Calculated properties

DFT (r2SCAN) run on SnCd3Ag4 [No. 51] finished: work of adhesion to the (001) face of MgO calculated with the r²SCAN meta-GGA = 0.30 J/m2, wetting ratio on MgO(001) (r2SCAN) = 0.21
DFT (r2SCAN) run on cementite-type Co3C finished: work of adhesion to the (001) face of MgO calculated with the r²SCAN meta-GGA = 1.11 J/m2, MgO(001) interface energy σ_int from r2SCAN DFT = 2.28 J/m2, wetting ratio on MgO(001) (r2SCAN) = 0.24
DFT (r2SCAN) run on AuAs2 [No. 15] finished: work of adhesion to the (001) face of MgO calculated with the r²SCAN meta-GGA = 0.21 J/m2, MgO(001) interface energy σ_int from r2SCAN DFT = 1.28 J/m2, wetting ratio on MgO(001) (r2SCAN) = 0.27
DFT (r2SCAN) run on Co4GeB [No. 62] finished: work of adhesion to the (001) face of MgO calculated with the r²SCAN meta-GGA = 0.76 J/m2, MgO(001) interface energy σ_int from r2SCAN DFT = 1.84 J/m2, wetting ratio on MgO(001) (r2SCAN) = 0.25
DFT (r2SCAN) run on Pd6As [P4/mmm] finished: work of adhesion to the (001) face of MgO calculated with the r²SCAN meta-GGA = 0.59 J/m2
DFT (r2SCAN) run on zinc-blende SnGe finished: work of adhesion to the (001) face of MgO calculated with the r²SCAN meta-GGA = 0.12 J/m2
DFT (r2SCAN) run on bcc Cu finished: work of adhesion to the (001) face of MgO calculated with the r²SCAN meta-GGA = 1.18 J/m2